Computed values

Calculations on Zn5Sb2Br4 in P321 with r²SCAN+rVV10 yield a density ρ of 3.85 g/cm3 and an atomisation energy per atom of 2.26 eV/atom.

With DFT (r2SCAN), we obtain for Hg<sub>6</sub>(PF<sub>6</sub>)Te<sub>4</sub>F<sub>3</sub> in P1 a density ρ of 5.50 g/cm3, a decomposition energy (negative if stable) of 27 meV atom⁻¹ and an atomisation energy per atom of 2.62 eV/atom.

With DFT (r2SCAN), we obtain for Pt2CuB in R3m a density ρ of 15.14 g/cm3, a decomposition energy (negative if stable) of 110 meV atom⁻¹ and a D(E<sub>F</sub>) of 0.48 per eV per atom.

With DFT (r2SCAN), we obtain for BiRhO3 in Cmcm a density ρ of 9.81 g/cm3 and an atomisation energy per atom of 4.35 eV/atom.

With DFT (PBEsol), we obtain for Zr<sub>3</sub>InN in Pm-3m a density ρ of 7.49 g/cm3 and a D(E<sub>F</sub>) of 0.79 per eV per atom.

Calculations on NaTi<sub>2</sub>O<sub>2</sub>N in P-3m1 with DFT (r2SCAN) yield a density ρ of 4.50 g/cm3, a decomposition energy (negative if stable) of -39 meV atom⁻¹, an atomisation energy per atom of 5.98 eV/atom and a D(E<sub>F</sub>) of 0.28 per eV per atom.

With r²SCAN+rVV10, we obtain for BeIn<sub>2</sub>Te<sub>4</sub> in I-42m a density ρ of 5.51 g/cm3, a decomposition energy (negative if stable) of -5 meV atom⁻¹ and an atomisation energy per atom of 3.17 eV/atom.

As measured, FeTiO3 (rhombohedral, R-3) has a density of 4.72 g/cm³ (298 K). With r²SCAN+U, we obtain for ferrous titanate in P-1 a density ρ of 4.74 g/cm3 and a decomposition energy (negative if stable) of -15 meV atom⁻¹.

Calculations on BaMg<sub>2</sub> in Fd-3m with r²SCAN+rVV10 yield a density ρ of 3.04 g/cm3, an atomisation energy per atom of 2.04 eV/atom and a D(E<sub>F</sub>) of 1.249 per eV per atom.

Calculations on LiCu2S2 in I-42d with DFT (r2SCAN) yield a density ρ of 4.28 g/cm3, a decomposition energy (negative if stable) of 28 meV atom⁻¹, an atomisation energy per atom of 3.67 eV/atom and a D(E<sub>F</sub>) of 0.50 per eV per atom.

With r²SCAN+U, we obtain for NiCrF<sub>6</sub> in R-3 a density ρ of 3.99 g/cm3 and a decomposition energy (negative if stable) of -33 meV atom⁻¹.

With DFT (PBEsol), we obtain for CeRh6Si4 in P-6m2 a density ρ of 9.16 g/cm3 and a D(E<sub>F</sub>) of 0.42 per eV per atom.